[r2SCAN+rVV10] Cu3Ge (P63/mmc), (0001) surface, 12.5 Å film: specific surface energy = 1.30 J m-2
[MACE-MPA-0 (machine-learned potential)] (11-20) Sc4InGeC2 surface (P-6m2), 8.2 Å thin film: specific surface energy = 1.34 J m-2